DFT results

Q: What does HSE06 give for Mg3SnS4 (P4/mmm, no. 123)?
A: The formation energy is -1.19 eV/atom.

Q: What does MACE-MPA-0 (machine-learned potential) give for YHOSe (P21/m)?
A: The formation energy is -2.07 eV/atom.

Q: What does WC give for Ti2TaAlC2 (P3m1) (remark: doubtful: it includes the strain energy of another functional's geometry)?
A: The formation energy is -0.80 eV/atom.

Task: estimate the r2SCAN result for Hf2Ta3WC6 (P-3m1, no. 164).
Answer: formation energy -0.74 eV/atom

Q: What does PBEsol give for Rb2ZnCdOSe2 (Cm, no. 8)?
A: The formation energy is -1.05 eV/atom.

Task: estimate the r2SCAN+rVV10 result for Sc3Tl2InS6 (C2/m, no. 12).
Answer: formation energy -1.64 eV/atom

Task: estimate the r2SCAN+D3(BJ) result for Sb4SSeTe4 (Cm, no. 8).
Answer: formation energy -0.16 eV/atom

Task: estimate the TPSS result for YCoH6 (R-3m).
Answer: formation energy -0.34 eV/atom

Q: What does optPBE-vdW give for BaAuGaGe2 (I-4m2, no. 119)?
A: The formation energy is -0.48 eV/atom.

Q: What does r2SCAN give for ScBrCl2 (P1, no. 1) (remark: doubtful: it includes the strain energy of another functional's geometry)?
A: The formation energy is -2.32 eV/atom.

Q: What does WC give for ordered GeSe0.5Te0.5 (I-42d, no. 122) (remark: doubtful: it includes the strain energy of another functional's geometry)?
A: The formation energy is 0.13 eV/atom.

Task: estimate the LDA result for CaSn2Te3 (P-3m1, no. 164).
Answer: formation energy -0.72 eV/atom

Q: What does vdW-DF3-opt1 give for K2CaCdBiSb (I2_12_12_1, no. 24)?
A: The formation energy is -0.66 eV/atom.

Q: What does PBEsol give for KSrTlCl6 (P312, no. 149)?
A: The formation energy is -1.63 eV/atom.

Q: What does LDA give for NbRu5Si4 (P4/mmm) (remark: doubtful: it includes the strain energy of another functional's geometry)?
A: The formation energy is -0.62 eV/atom.

Q: What does HSE06 give for NbMoS2Se2 (P-6m2, no. 187) (remark: doubtful: it includes the strain energy of another functional's geometry)?
A: The formation energy is -0.95 eV/atom.